{"compound": "MnSnWO6", "space_group": "P-31c, #163", "method": "r2SCAN+U", "largest magnetic moment from the spin density integrated over an atomic sphere [Bohr magnetons]": 4.34, "average spin splitting in the highest 1 eV of occupied states [eV]": 0.014, "splitting between spin-up and spin-down bands averaged over the bottom 1 eV of empty states [eV]": 0.011}
{"compound": "CsCuCdF6", "space_group": "Imma, #74", "method": "r²SCAN", "largest magnetic moment from the spin density integrated over an atomic sphere [Bohr magnetons]": 1.16, "average spin splitting in the highest 1 eV of occupied states [eV]": 0.038, "splitting between spin-up and spin-down bands averaged over the bottom 1 eV of empty states [eV]": 0.013, "total energy of the lowest non-AM ordering minus that of the lowest AM ordering [meV per magnetic atom]": 2.1}
{"compound": "Ba2CuMoO6", "space_group": "I4/mmm", "method": "r2SCAN+U", "largest magnetic moment from the spin density integrated over an atomic sphere [Bohr magnetons]": 0.72}
{"compound": "CsTiI3", "space_group": "C2/c", "method": "r2SCAN+U+rVV10", "largest magnetic moment from the spin density integrated over an atomic sphere [Bohr magnetons]": 1.66, "total energy of the lowest non-AM ordering minus that of the lowest AM ordering [meV per magnetic atom]": -1.1}